First-principles data

Hf4NiGe4 in C2/m, Zr substituting for Hf (14-fold site), 1 in 12 | SG4 | mean density of states in a window of roughly ±0.4 eV centred on E_F 0.452 states/eV per atom
tetragonal Y4Ag in I4/m, tetragonal | GGA-PBEsol | mean density of states in a window of roughly ±0.4 eV centred on E_F 1.280 states/eV per atom
hexagonal Hf4GaAsN2 in P-6m2, hexagonal, neutral Hf self-interstitial, 32-atom cell | r²SCAN (remark: doubtful) | mean density of states in a window of roughly ±0.4 eV centred on E_F 0.332 states/eV per atom
hexagonal YNb2B6(10-10) slab in P6/mmm, hexagonal, 14.1 Å film | r²SCAN | average nearest-neighbor distance 2.012 Å | slab thickness between the outermost nuclei 12.63 Å | shortest nearest-neighbor distance 1.750 Å
Co3Ag2Cu2 in I4mm | MACE-MPA-0 (machine-learned potential) (remark: without LO-TO splitting) | highest-frequency Γ mode without LO–TO splitting 226 cm^-1
orthorhombic Mg3Ta2TiOs6 in Cmmm, orthorhombic | HSE | mean density of states in a window of roughly ±0.4 eV centred on E_F 0.587 states/eV per atom | VRH shear modulus G 106.1 GPa | Hill-averaged Young's modulus 272.5 GPa | highest Γ-point phonon frequency of the simulation cell 350.9 cm^-1 | ν_H 0.284 | polycrystalline longitudinal elastic wave velocity v_l 4.867 km/s
RbGaSbH in P3m1 | r²SCAN+D4 (remark: doubtful) | directionally averaged hole effective mass (harmonic mean) 0.135 m₀
trigonal Hg2ZnSe3 in P3m1, trigonal | HSE | calculated widest band gap in the vicinity of the Fermi level 0.363 eV | calculated electronic gap between occupied and empty levels 0.363 eV
YNi4Sn6 in I-42m | optPBE-vdW | mean density of states in a window of roughly ±0.4 eV centred on E_F 0.562 states/eV per atom
tetragonal VPdAu(110) slab in I4mm, tetragonal, 7.8 Å film | r²SCAN (remark: doubtful) | electron work function 4.49 eV
monoclinic BeZn2CdSeTe3 in Cm, monoclinic | r²SCAN | electron band mass 0.18 m₀
rhombohedral ZnReF6(11-20) slab in R-3, rhombohedral, 12.9 Å film | GGA-PBEsol | IP 5.64 eV
orthorhombic In6NPSb4 in Pmm2, orthorhombic, Sn dopant on a Sb site (site 1 of 2), 1 in 8 | HSE | mean density of states in a window of roughly ±0.4 eV centred on E_F 0.117 states/eV per atom
m-lanthanum orthoniobate, Ni dopant on a Nb site, 1 in 4 | GGA-PBEsol | cell spin magnetic moment 5 μB | highest spin moment of any atom 2.075 μB
Mg3Y2LuIr2Au in Amm2 | PET-MAD-S 1.6 (machine-learned potential) | ΔE_f -0.73 eV atom⁻¹
cubic Zr3Sn in Pm-3m, cubic, As dopant on a Sn site, 1 in 8 | r²SCAN | mean density of states in a window of roughly ±0.4 eV centred on E_F 1.058 states/eV per atom
Ti3Fe5RuSi3 in Imm2 | rev-vdW-DF2 | ΔE_f -0.75 eV atom⁻¹
trigonal Rh2Au3Zn4 in P-3m1, trigonal, neutral Au vacancy (next to 3 Au, 4 Rh and 7 Zn), 36-atom cell, from the pure elements | r²SCAN | defect formation enthalpy ΔH_f 0.70 eV
tetragonal HfPt2Ni in P4/mmm, tetragonal | r²SCAN | a-axis length 3.937 Å | unit-cell parameter c 3.879 Å
RuPt2CuAl2 in P-4m2, neutral Cu-on-Pt antisite, 24-atom cell, from the pure elements | r²SCAN | defect formation enthalpy ΔH_f 1.54 eV
Ti4CrPd3 in P4/mmm | HSE | calculated energy band gap 0.00 eV
La3AlO6 in Cmc21, Se substituting for O (site 3 of 4), 1 in 24 | DFT-LDA | calculated widest band gap in the vicinity of the Fermi level 3.632 eV | calculated electronic gap between occupied and empty levels 3.632 eV
trigonal NaLiBe2As2(11-20) slab in P-3m1, trigonal, 7.6 Å film | PET-OMAD-S+D3(BJ) (machine-learned potential) | surface energy per unit area 0.92 J m-2
Heusler TiFe2Ga(110) slab, 8.1 Å film | GGA-PBEsol (remark: doubtful) | magnetization M 0.43 μB per atom
orthorhombic Ca5MgZn2 in Fmmm, orthorhombic, neutral Zn self-interstitial, 32-atom cell | r²SCAN | maximum displacement of a host atom from its unrelaxed position 0.634 Å
Ti4Al3, film with its surfaces parallel to the (0001) planes, about 11 Å thick, with In for the outermost Al | GGA-PBEsol | magnetization M 0.10 μB per atom
tetragonal Ga4AlP4As in I-4m2, tetragonal | HSE | a-axis length 3.899 Å | unit-cell parameter c 27.51 Å | density ρ 4.008 g/cm³ | average nearest-neighbor distance 2.380 Å | shortest nearest-neighbor distance 2.373 Å
monoclinic Co3CuNi in Cm, monoclinic | HSE12s | mean density of states in a window of roughly ±0.4 eV centred on E_F 0.251 states/eV per atom | spin polarization near E_F -12.95 % | highest spin moment of any atom 2.514 μB | alloy formation enthalpy from the I4/m parent compounds Co4Ni and Cu4Ni -105.1 meV atom⁻¹
TiSnS3Se in P3m1 | PET-OMat-S+D3(BJ) (machine-learned potential) | ΔE_f -0.88 eV atom⁻¹
tetragonal Ti5Rh4Pd in P4/mmm, tetragonal | r²SCAN | average volume per atom 14.9 A^3/atom
triclinic V4O9Br in P1, triclinic, far pair | GGA-PBEsol (remark: doubtful: the reference from which the result counts may be unsound) | binding energy E_b of the defect pair (negative for attraction) 0.406 eV
orthorhombic ZrAu3(100) slab in Pmmn, orthorhombic, 7.2 Å film | r²SCAN+SOC | mean density of states in a window of roughly ±0.2 eV centred on E_F 0.793 states/eV per atom